Formula  Space group  Functional  Calculated energy gap [eV]
TiZrSrBaO6  No. 216  HSE06 hybrid DFT  3.81